Calculated properties

[PET-MAD-S 1.6 (machine-learned potential)] Fr₃As (space group No. 194), neutral v_As, 24-atom cell, As-rich: ΔE_f = 2.11 eV
[rev-vdW-DF2] W₅As₄, film with its surfaces parallel to the (110) planes, about 14 Å thick, with Sb for the outermost As: density of states N(E) averaged over approximately E_F ± 0.2 eV = 0.568 states/eV per atom
[PBEsol] SrAcO2I (space group I4mm): B_0 = 35 GPa
[PBEsol] In₅Te₂SeS₂ (space group No. 166): C44 = 17.55 GPa, Poisson's ratio ν_H in the Hill approximation = 0.366, speed of sound (longitudinal, polycrystalline) = 3.358 km s⁻¹, shear sound speed (polycrystalline) = 1.543 km s⁻¹, Debye temperature from elastic constants = 176.5 K